r2SCAN+rVV10 with HSE06 band edges run on Co (10-10)–1L-MoS2 interface (remark: this method failed a lab check: a barrier's change between two contacts, against spectra) finished: electron barrier height = 0.706 eV, hole barrier height = 1.37 eV
r2SCAN+rVV10 with HSE06 band edges run on NbN (100)–1L-ZrS2 interface (remark: this method failed a lab check: a barrier's change between two contacts, against spectra) finished: electron barrier height = 0.325 eV, hole barrier height = 1.66 eV